Formula & Space group & Case & Theory & Remark & Result \\
\hline
chlorine-passivated silicon (001) surface with 2×1 periodicity & - & reaction SiH2(g) + Cl* → SiH2Cl* (insertion in a surface bond) at a surface Ge atom next to Ge, 2.36 nm² surface cell & ωB97M-V//r2SCAN+rVV10 & not checked against measurements; a lower path may exist; a structure isn't fully relaxed & transition-state energy relative to the separated reactants -1.61 eV \\
gaseous TiF2 & - & name: titanium difluoride & PBE0-D3(BJ)//ωB97X-D3(BJ) & the singlet is spin-contaminated, so the true gap is probably about twice this & singlet–triplet electronic energy gap (E_S − E_T) 0.42 eV \\
MgO & Fm-3m & Li on Mg's site, in its lowest form at each charge & DFT-HSE06 & not checked against measurements & diagonal component of the isotropic elastic dipole tensor, P_11 = P_22 = P_33 (charge state -1, E_F at VBM, positive for lattice expansion) 0.3 eV \\
Hf0.5Zr0.5O2 with the monoclinic P21/c structure, Ca acceptors on 3.12% of the cation sublattice, O-site vacancies (1.56%) providing charge compensation & - & zero stress, one Zr16Hf15CaO63 special quasirandom structure (SQS) & r2SCAN+rVV10 & - & average Bader charge per Ca atom 1.57 e; average Bader charge per Hf atom 2.72 e; average Bader charge per Zr atom 2.68 e; average Bader charge per O atom -1.35 e \\